Computed values

## ZrB$_2$(0001)/w-Al$_{0.75}$Y$_{0.25}$N(0001)/ZrB$_2$(0001) junction in short circuit with B termination of both electrodes, 8 cation planes thick, ordered alloy with zigzag chains of the rarer cation, AlB2-type ZrB2 strained to fit the film, abrupt single-domain model
LDA on r2SCAN+rVV10 geometries results
remark: the same calculation in HSE06 missed its lab check; the electrode is strained by up to 5.6%
Φ$_n$ (P pointing away from the interface): 0.79 eV
φ$_{Bn}$ at the interface where P points from the film into the electrode: 1.73 eV
φ$_{Bp}$ at the interface where P points from the electrode into the film: 1.99 eV
depth of the valence-band maximum below the electrode Fermi level (P toward the interface): 1.05 eV

## HfZrO4 (Pc), N on O's site next to W on Hf's site, polar orthorhombic phase, Hf and Zr in alternate (001) planes, charge 0, at a 3-fold site of O, C1 symmetry, atom: the defect's N, with 1 W, 1 Hf, 1 Zr and 3 O as neighbours
r²SCAN results
highest local vibrational mode (LVM) frequency with only this atom allowed to move: 918 cm-1
second-highest vibrational wavenumber from the single-atom partial Hessian (all other atoms frozen): 433 cm-1
Einstein wavenumber along the softest principal axis (all other atoms fixed): 342 cm-1

## 4H-SiC, gallium-fluorine pair (Ga$_{\mathrm{Si}}$–F$_{\mathrm{i}}$), 4H polytype, charge -1, spin 1/2, on the hexagonal site of Si, about C1 symmetry, nucleus: F with 2 Si at 1.79 to 1.97 Å and 1 Ga at 1.95 Å, part of the defect, 2.25 Å from the atom with the most spin
PBEsol on HSE06 geometries results
remark: this charge is never the stable one
spin density integrated over the atom's Voronoi cell: 0.057 electrons

## interstitial hydrogen in amorphous gallium zinc oxide (Ga:Zn = 1:1)
HISS results
remark: a learned potential made the glass; the activation energy is too high, to judge by measurements
σ$_{Em}$,LR over samples, from the deepest site, q = +1: 0.16 eV

## interfacial diffusion of F at the Rh(111)/β-Si$_3$N$_4$(0001) coincidence interface, matched at 25:3 surface cells, rotated by 30°, Si3N4 strained by 2% and 2%
r²SCAN results
remark: this method missed its lab check; an idealized interface; metastable, as the host can rebuild around the defect
segregation energy relative to the most stable site in bulk Rh (negative = favourable): -3.27 eV

## amorphous InZnO_x (In/Zn = 5/1), O atom (bonded to 4 In; 3.45 Å from the defect) at an O vacancy holding two H (charge 0; as two H on metals; the missing O was bonded to 3 In; nearest metals In at 2.0 Å, In at 2.3 Å, In at 2.5 Å, Zn at 2.9 Å and In at 3.4 Å)
HSE06 on r2SCAN geometries results
remark: such values missed their lab check; a learned potential made the glass
¹⁷O C_Q: 2.03 MHz

## Al2O3 on Si(001), Al atom (bonded to 4 O at 1.69 to 1.82 Å; 3.3 Å from the defect's centre; 2.7 Å into the amorphous Al2O3 from the interface) at a Si dangling bond (backed by two Si and one O) with P in place of the Si (charge 0; 0.5 Å into the Si from the interface) in a stack
r2SCAN ΔSCF on HSE06 geometries results
remark: atoms' shifts narrowly missed their lab check; one small model of the interface; the frozen core made Al's shifts 12% off in test molecules
core-level shift (CLS) of Al 2p from its mean binding energy inside the pristine (defect-free) amorphous Al$_2$O$_3$: -0.98 eV

## SiO$_2$ on Si$_{0.5}$Ge$_{0.5}$(001) strained to the silicon lattice, Si dangling bond (backed by two Si and one Ge, a model of the Pb1 centre) near the interface, 1.0 Å into the Si0.5Ge0.5 from interface 1, total charge 0, reaction: Si• + H2O → Si-OH + H
HSE results
remark: one path at one site in one model; the bonds that change differ from those named; the released atom ends up bonded, not free; an end point may not be fully relaxed; the products have a lower arrangement; the end differs between HSE06 and r2SCAN; not checked against measurements
energy of the reaction-path end point relative to the neutral dangling bond and H$_2$O at infinite separation: 0.45 eV

## P21/c monoclinic phase of HfO$_2$ with Sr dopants on 6.25% of cation sites and W co-dopants on 6.25%, stress-free, one quasi-random Hf28Sr2W2O64 cell
LDA results
remark: not checked against measurements
⟨ε$_∞$⟩: 5.13

## bare Ge(100), with buckled dimers (p(2×2)), reaction Ti(NMe2)3* → Ti(NMe2)2* + NMe2* (further dissociation; following Ti(NMe2)4 → Ti(NMe2)3* + NMe2*; the grafted Ti is bonded to one Ge of the surface), 1.28 nm² cell
HSE06-D3(BJ)//r2SCAN+rVV10 results
remark: not checked against measurements; the reference surface isn't in its lowest form
reaction energy: 3.12 eV
reaction energy to the product, at the best site found: 1.33 eV

## β-Si$_3$N$_4$(0001) with 6.0 OH per nm² and 6.0 NH per nm², after exchanging 4.0 OH per nm² for Br, reaction OH(surface) + HBr(g) → Br(surface) + H2O(g), 1.50 nm² cell
HSE06//r2SCAN+rVV10 results
remark: not checked against measurements; the starting surface has a lower form
coverage-averaged reaction energy, 0 → this coverage: 0.36 eV
average reaction energy from 2.0 per nm² to this coverage: 0.37 eV

## adsorbate-free Pt(111) surface, ordered monolayer of the phosphonic acid C4H11O3P (R-PO(OH)2 → RPO3* + H2, R = butyl), 3.75 molecules per nm², 1 per cell
optB88-vdW on rev-vdW-DF2 geometries results
remark: this kind of calculation missed its lab check; such changes were mostly too negative; noisy by about 0.05 eV
work function change upon coating: -1.37 eV

## clean TiC(100), ordered monolayer of the thiol C6H6S (R-SH → RS* + ½ H2, R = phenyl)
r2SCAN+rVV10 on rev-vdW-DF2 geometries results
remark: this kind of calculation missed its lab check
grafting density giving the lowest per-molecule energy (of 3.06, 3.57 and 4.29): 3.06 molecules/nm²

## amorphous InGaO_x (In/Ga = 1/1), O atom (bonded to 2 In and 2 Ga at 1.98 to 2.54 Å), defect-free, quenched sample 5
LAK on r2SCAN geometries results
remark: such values missed their lab check; a learned potential made the glass
¹⁷O C_Q: 2.45 MHz

## interstitial C near the polar-face SiO$_2$/4H-SiC interfaces, model 3, 0.6 Å into the amorphous SiO2 from interface 2, the C face, (000-1), of 4H-SiC against SiO2, bonded to 1 C + 1 O at charge +2, bonded to 1 C + 1 H + 1 O + 1 Si at charge -2
r²SCAN results
remark: one site in one model; a metastable level in HSE06; includes a wider rearrangement of the stack; the same calculation in HSE06 missed its lab check
(+2/+1) charge transition level above the VBM of 4H-SiC: 0.53 eV
(+1/0) charge transition level above the VBM of 4H-SiC: 0.06 eV

## GaAs (F-43m), ordered alloy with Sb on 1 of 8 As sites, neutral Ga8As7Sb cell of symmetry F-43m, in tension along [111], other stresses relaxed
r²SCAN results
dilatation at 15% applied strain in tension: 11.9 %
dilatation at 16.2% applied strain in tension: 13.1 %
dilatation at 17.5% applied strain in tension: 14.3 %

## OH-terminated bixbyite In$_2$O$_3$(111) with a bridging OH density of 3.4 nm⁻², surface In atom (bonded to 5 O; 1.5 Å below the adsorbate-free surface's top heavy atom) beside the adsorbed product of the step O-H* + InMe3 → O-InMe2* + CH4, coverage 0.56 per nm²
HSE06 ΔSCF on r2SCAN+rVV10 geometries results
remark: its lab check passed, but had no case like this; the product may have lower forms
ΔE$_B$(In 3d5/2) relative to the substrate line: 0.54 eV

## ligand redistribution VCl$_4$(g) + SiH$_2$I$_2$(g) → VCl$_3$I(g) + SiH$_2$ClI(g)
transition-state theory with Eckart tunneling on PBE0-D3(BJ)//ωB97X-D3(BJ) results
remark: not checked against measurements
log10 k$_{HPL}$ at 100 °C (k in cm³/molecule/s): -26.7
log10 k$_{HPL}$ at 200 °C (k in cm³/molecule/s): -24.2
log10 k$_{HPL}$ at 300 °C (k in cm³/molecule/s): -22.5
log10 k$_{HPL}$ at 400 °C (k in cm³/molecule/s): -21.3

## Si0.5Ge0.5(100)-(2×1), with one Cl on each dimer atom, Al atom (in C4H10AlO; bonded to O and C, and to Cl of the surface) of reacted AlMe2(OiPr) (split into C4H10AlClO (with Cl from the slab, with no bond to the surface) and CH3 (on Ge)), coverage 0.82 per nm²
PBEsol ΔSCF on r2SCAN+rVV10 geometries results
remark: its lab check passed, but had no case like this; one random arrangement of the alloy; its calibration, in a metal, may not carry over; other products may be lower
BE(Al 2p3/2) relative to E$_{vac}$ of the surface prior to adsorption (single-line experimental calibration): 79.46 eV

## first TS, Si-Si cleavage of SiH(SiH$_3$)$_2$-SiH$_3$ (Si cluster) by HF$_2$⁻, aq., 1 further explicit water, etchant at 1 mol/L, associative path; at this point: Si-F forms
B3LYP-D4/C-PCM results
Si-Si bond distance (bond to the leaving group): 2.342 Å
magnitude of the imaginary vibrational frequency: 82 cm-1
interatomic distance r(Si-F) for the developing bond: 2.077 Å
angle between the forming bond and the leaving-group bond: 85 degrees

## Ni(EtCp)2 adsorbed on Al-terminated Ni2Al3(10-11)
rev-vdW-DF2 results
change in zero-point vibrational energy (ZPVE) upon adsorption: 0 eV
net Bader charge of the adsorbate: -1.25 e
Δφ on adsorption at 1.93 nm² per adsorbate: 0.11 eV
largest harmonic frequency of the adsorbed species: 3149 cm-1

## cobalt at the coincidence-lattice interface between the (110) face of Mo and the (0001) face of Ru, one solute atom per 1.05 nm², matched at 15:16 surface cells, rotated by 24.7°, Ru strained by 3% and 0.9%
GGA-PBEsol results
remark: the same calculation in r2SCAN missed its lab check; an idealized interface, with no sites tried inside the Ru
Rice-Wang embrittlement energy per solute atom, signed negative for embrittlers and positive for cohesion enhancers, solute ending up on the Ru fracture surface: 0.82 eV

## gaseous Fe(OAc)3, name: tris(acetato)iron
ωB97X-D3(BJ) results
ZPVE: 4.217 eV

## an NbOI2-type monolayer of TiOI2, lowest form kept from a search in a 1×2 cell, on the polar form's lattice, space group Pmma
r2SCAN+rVV10 results
remark: not checked against measurements; only roughly relaxed, and may have returned to the polar or another known form
E$_{rel}$ (reference: polar structure): 1 meV per 8-atom cell
magnitude of the vacuum-level difference across it: 0.00 V
distance between the top and bottom atomic planes: 3.99 Å

## transition state of the gas-phase ligand exchange Ni(acac)2 + AlH(CH3)2 → NiH(acac) + Al(acac)(CH3)2, triplet path, step 2 of 2; acac: acetylacetonate
ωB97X-D3(BJ) results
nickel–oxygen distance for the bond that the reaction cleaves: 2.07 Å
Ni-O Mayer bond order (bond broken by the reaction): 0.26
aluminum–hydrogen distance for the bond that the reaction cleaves: 1.71 Å
Al-H Mayer bond order (bond broken by the reaction): 0.51
distance between the Ni and H atoms that become bonded in the reaction: 1.70 Å
MBO of the Ni–H bond that forms in the reaction: 0.47

## Ti substituting for Mo at the coincidence interface of tetragonal MoSi2(110) with Ti-terminated TiN(111), one solute atom per 0.71 nm², matched at 4:9 surface cells, rotated by 0.1°, TiN strained by 0.9% and 0.6%
RPBE results
remark: the same calculation in r2SCAN missed its lab check; an idealized interface, with no sites tried inside the TiN; the conductor would break within itself first
change in Griffith work of interfacial separation per solute atom (Rice-Wang, negative if embrittling), solute on the TiN fracture surface: 2.03 eV

## Ti$_2$CN (I4$_1$/amd), palladium–vacancy pair moving on the titanium sublattice, an ordered alloy
RPBE on r2SCAN geometries results
remark: not checked against measurements; activation energies built on it missed their lab check
barrier to long-range 3D migration: 3.48 eV
peak energy of the highest impurity–vacancy exchange step, measured from the most strongly bound impurity–vacancy pair: 1.49 eV

## pre-reaction complex of the gas-phase protolysis TaCl$_5$ + CH$_3$CH$_2$OH → Ta(CH$_3$CH$_2$O)Cl$_4$ + HCl, singlet
PBE0-D3(BJ)//ωB97X-D3(BJ) results
remark: not checked against measurements
298 K enthalpy referenced to the isolated reactants: -86.1 kJ/mol

## Zr_i in amorphous HfO$_2$, mean over cells' lowest sites
HSE06 on r2SCAN geometries results
remark: not checked against measurements; a learned potential made the glass; charge or spin leaves the guest in some cells; a charge between them is left out, as it didn't stay on the guest
trap level E$_t$ − E$_v$ (+3/+1): 4.18 eV

## clean (101)-oriented anatase-type TiO$_2$ surface, C atom (in C6H14N; bonded to H, N and 2 C; C-N 1.47 Å, C-C 1.53 to 1.54 Å) of the adsorbed product of the step SiH3* → SiH2* + H* (earlier: SiH3(NiPr2) dissociates at its bond to NiPr2), coverage 0.86 per nm²
r2SCAN+rVV10 results
remark: the product may have lower forms
interatomic distance between bonded C and H atoms: 1.10 Å
height above the topmost non-hydrogen atom of the adsorbate-free surface: 2.0 Å

## low-cristobalite SiO$_2$(101) (single-silanol coverage: 4.9 nm⁻²), band of the rock of CH2 bonded to C and N (mixed with the rock of CH3 bonded to C; the highest in wavenumber of 3 such; 2 modes per cell) at the reacting site after the step O-H* + Hf(NEt2)4 → O-Hf(NEt2)3* + HNEt2, 1.6 nm² cell
rev-vdW-DF2 results
remark: not checked against measurements; the product may have lower forms
IR intensity per cell from the dynamic dipole normal to the surface: 8.8 km/mol

## amorphous InZnO_x (In/Zn = 1/3), In atom (bonded to 5 O; 2.60 Å from the defect) at interstitial H (charge +1; as a hydroxyl; nearest metals Zn at 2.3 Å, Zn at 2.4 Å, In at 2.6 Å, In at 2.8 Å and In at 2.9 Å)
LAK on r2SCAN geometries results
remark: such values missed their lab check, which had only other elements; a learned potential made the glass
indium-115 quadrupolar coupling C_Q: -208 MHz